{"compound": "2H-WSe2", "space_group": "P63/mmc", "system": "Nb on W's site next to a vacancy of Se, 2H polytype, at the measured lattice, charge -1, atom: Nb with 5 Se at 2.54 to 2.57 Å and 4 W at 3.11 to 3.27 Å, part of the defect", "method": "r²SCAN ΔSCF", "remark": "such values missed their lab check, which had only other elements", "Nb 3d binding energy minus that of niobium substituting for tungsten in charge state -1 [eV]": 0.09, "initial-state Nb 3d binding-energy shift with respect to the Nb_W defect with charge -1 [eV]": 0.13, "final-state relaxation contribution to the Nb 3d BE shift (reference: Nb on the W sublattice at charge -1) [eV]": -0.04}
{"compound": "monoclinic hafnium dioxide", "system": "Nb_Hf–V_Hf, charge -3, atom: Nb with 7 O at 1.81 to 2.40 Å, part of the defect", "method": "r²SCAN ΔSCF", "remark": "such values missed their lab check, which had only other elements", "Nb 3d binding energy minus that of niobium substituting for hafnium in charge state +1 [eV]": -1.27, "initial-state Nb 3d binding-energy shift with respect to the Nb_Hf defect with charge +1 [eV]": -1.41, "final-state relaxation contribution to the Nb 3d BE shift (reference: Nb on the Hf sublattice at charge +1) [eV]": 0.14}
{"compound": "2H-MoS2", "space_group": "P63/mmc", "system": "Cl on S's site next to Nb on Mo's site, 2H polytype, at the measured lattice, charge 0, atom: Nb with 5 S at 2.43 to 2.44 Å and 1 Cl at 2.50 Å, part of the defect", "method": "PBEsol ΔSCF on r²SCAN geometries", "remark": "such values missed their lab check, which had only other elements", "Nb 3d binding energy minus that of niobium substituting for molybdenum in charge state -1 [eV]": 0.63}